Computed values

Nb₂NaSe₃S (space group #156) was studied in r²SCAN+rVV10, where its V/N equals 21 Å^3/atom.